DFT results

Zr<sub>3</sub>Nb<sub>5</sub>Pd<sub>2</sub> in Amm2, #38
functional: PET-MAD-S 1.6 (machine-learned potential)
remark: doubtful: the cell and its end members may not have kept one structure
Nb<sub>4</sub>Pd–Zr<sub>4</sub>Pd mixing energy (Fmmm endmembers as reference): 75.27 meV/atom